TaN (P-62m), helium trapped by the nitrogen vacancy by r2SCAN (remark: not checked against measurements) → log10 of the vacancies per host atom needed to trap half of the He (100 °C) -15.1, log10 of the vacancies per host atom needed to trap half of the He (400 °C) -8.5, log10 of the vacancies per host atom needed to trap half of the He (800 °C) -5.4
TiAl3 (I4/mmm), He trapped at a vacancy of Ti by PBEsol on rescaled r2SCAN geometries (remark: not checked against measurements) → log10 of the vacancies per host atom needed to trap half of the He (100 °C) -32.6, log10 of the vacancies per host atom needed to trap half of the He (400 °C) -18.3, log10 of the vacancies per host atom needed to trap half of the He (800 °C) -11.7
ZrSi2 (Cmcm), helium trapped by the zirconium vacancy by r2SCAN (remark: not checked against measurements) → log10 of the vacancies per host atom needed to trap half of the He (100 °C) -32.6, log10 of the vacancies per host atom needed to trap half of the He (400 °C) -18.5, log10 of the vacancies per host atom needed to trap half of the He (800 °C) -11.9